Task: estimate the PBEsol, from the optical spectrum result for Na2Zn15Al2 [R-3m] (wavelength: 633, thickness: 10).
Answer: free-carrier plasma energy 5.13 eV

Q: What does r2SCAN, from the optical spectrum give for CaHfZrN3 [P-3m1]?
A: The free-carrier plasma energy is 4.29 eV.

Q: What does r2SCAN, from the optical spectrum give for Sr2Nd4Y2Bi4O6Te [I4mm]?
A: The free-carrier plasma energy is 4.38 eV.

Task: estimate the r2SCAN, from the optical spectrum result for Hf4V3C3Cl7F [P3m1] (wavelength: 555, thickness: 200).
Answer: free-carrier plasma energy 2.09 eV

Task: estimate the r2SCAN, from the optical spectrum result for yttrium disulfide [P4/nmm].
Answer: free-carrier plasma energy 5.51 eV

Task: estimate the r2SCAN, from the optical spectrum result for Y3N2S [P-3m1].
Answer: free-carrier plasma energy 3.91 eV

Q: What does r2SCAN+rVV10, from the optical spectrum give for Sr7LaBi6Br2 [Cm]?
A: The free-carrier plasma energy is 1.58 eV.

Task: estimate the r2SCAN, from the optical spectrum result for ZnHf2S4 [Fd-3m].
Answer: free-carrier plasma energy 3.27 eV

Q: What does r2SCAN, from the optical spectrum give for In3Se4 [R-3m] (wavelength: 633, thickness: 10)?
A: The free-carrier plasma energy is 3.34 eV.

Q: What does r2SCAN, from the optical spectrum give for NaCaTa2O6 [Pmn21]?
A: The free-carrier plasma energy is 3.63 eV.

Task: estimate the r2SCAN, from the optical spectrum result for MgHf6N8 [Fm-3m].
Answer: free-carrier plasma energy 5.32 eV

Q: What does r2SCAN, from the optical spectrum give for Sr21Nd6O26 [I4/mmm]?
A: The free-carrier plasma energy is 2.35 eV.

Q: What does r2SCAN, from the optical spectrum give for Sr2LaO3 [Immm]?
A: The free-carrier plasma energy is 4.22 eV.

Task: estimate the r2SCAN, from the optical spectrum result for Zr2SiAsSe2 [P-4m2].
Answer: free-carrier plasma energy 3.98 eV

Task: estimate the r2SCAN+rVV10, from the optical spectrum result for BaLaSn2O6 [R32].
Answer: free-carrier plasma energy 3.39 eV

Task: estimate the r2SCAN+rVV10, from the optical spectrum result for SiC9 [Pnnm].
Answer: free-carrier plasma energy 2.83 eV